Computed values

Co_i in amorphous Hf2Si2O5N2 (in the +2 charge state, mean over the most stable site of each cell) was studied in DFT-r2SCAN (remark: this method missed its lab check; a learned potential made the glass), where its minimum interatomic distance to Co equals 1.99 Å.